{"formula": "Bi1 Sb3 Sn2 Te8", "sg": "Cm", "case": "2D sheet, 1-layer", "xc": "rev-vdW-DF2", "mean NN distance [Å]": 3.066, "height difference Δz between the highest and lowest atoms [Å]": 11.23, "a-axis length [Å]": 4.354, "b lattice parameter [Å]": 7.551}
{"formula": "orthorhombic TiNiSi", "sg": "Pnma", "xc": "r2SCAN", "average DOS within approximately ±0.4 eV of the Fermi level [states/eV per atom]": 0.474}